First-principles data

| compound | symmetry | system | functional | result |
|---|---|---|---|---|
| Sb2Te5 | C2/m | sheet, 3 layers | HISS+SOC | calculated electronic band gap 0.7 eV |
| CoO2Zn | #7 | - | HSEsol | max. atomic spin moment m_s 2.428 μ_B |
| Pb2SeSn2Te3 | #160 | - | PET-OMat-S (machine-learned potential) | VRH shear modulus G 11.04 GPa; Young's modulus (Voigt–Reuss–Hill average) 29.32 GPa; elastic stiffness constant C11 55.67 GPa; elastic stiffness constant C12 20.97 GPa; elastic stiffness constant C13 21.61 GPa; elastic stiffness constant C33 29.56 GPa |
| N8Ti7Zr | #65 | - | HSE06 | density of electronic states g(E) within roughly 0.4 eV on either side of the Fermi level 0.333 states/eV per atom |